Simulation summary

| formula | symmetry | case | method | shortest Pt···Pt pair distance d_min [Å] |
|---|---|---|---|---|
| triclinic Pd13Pt2Au18 | P1 | near configuration | PBEsol | 2.706 |